4H-tin diselenide, sheet, 2-layer by PBE+D3(BJ) => E_vac − E_CBM 5.28 eV [experimental value: SnSe2 (P-3m1): electron affinity 5.18 eV (n-type)]
boron nitride (BN), sheet by DFT (LDA) => E_vac − E_CBM 1.48 eV
SnSSe in Pm, sheet, thickness 1 layer by PBE+D3 => E_vac − E_CBM 5.44 eV
LiAg3Br4 in C2/m, (010) surface, 4.1 Å film by DFT-PBE => E_vac − E_CBM 3.62 eV
CdPb2Br6, sheet by DFT-r2SCAN => E_vac − E_CBM 3.72 eV
zirconium nitride chloride (ZrNCl), substitutional Br impurity at the Cl site in a sheet, 1/8 substitution by HSE06@PBE (remark: doubtful) => E_vac − E_CBM 3.92 eV
ordered SnS1.75Se0.25 in Cm, sheet, 2-layer by PBE+D3 (remark: doubtful) => E_vac − E_CBM 5.50 eV
ordered W0.5Mo0.5Se2 in C2/m, sheet, 2-layer by r2SCAN+D3(BJ) => E_vac − E_CBM 3.90 eV
ordered Si1.5Ge0.5C (110) in C2221, 9.1 Å thick film by HSE06@PBE => E_vac − E_CBM 3.92 eV
BiSb3SeTe5 in Cm, (010) surface, 6.4 Å film by r2SCAN+D3(BJ) => E_vac − E_CBM 4.67 eV
MoSeTe in P63mc, sheet, 3-layer by rev-vdW-DF2 (remark: doubtful) => E_vac − E_CBM 3.66 eV
ZrSiN2O (010) in Cc, 11.5 Å thick film by DFT-HSE06 => E_vac − E_CBM 3.08 eV
anatase-type ZrO2 in I41/amd, (100) surface, 10.1 Å film by DFT-PBE => E_vac − E_CBM 2.77 eV [experimental value: ZrO2 (phase not stated): electron affinity 2.5 eV]
cesium monosilicide (CsSi) in Cmcm, (001) surface, 7.8 Å thick film by SCAN => E_vac − E_CBM 1.92 eV
InGaAsSb in Pmm2, (100) surface, 19.7 Å film by DFT (LDA) => E_vac − E_CBM 4.68 eV
Au2WS4 in P-42m, sheet, 2-layer by PBE+D3(BJ) => E_vac − E_CBM 4.17 eV